{"compound": "low-density non-crystalline InGaZnO₄ (mass density 5.53 g/cm³)", "system": "O atom (bonded to 2 In and 1 Ga; 3.88 Å from the defect) at interstitial H (charge -1; as H on metal; nearest metals Zn at 1.7 Å, Zn at 1.7 Å, Ga at 3.3 Å, Zn at 3.5 Å and In at 3.7 Å)", "method": "r2SCAN", "remark": "not checked against measurements; a learned potential made the glass; usually not the lowest form at this charge; without the cell's charged background, about 0.2 eV higher per unit of positive charge; with the core hole its sign may differ", "initial-state O 1s core-level binding energy shift relative to the O average in the defect-free film [eV]": -0.25, "initial-state O 1s core-level binding energy shift relative to the same atom in the defect-free structure [eV]": -0.20}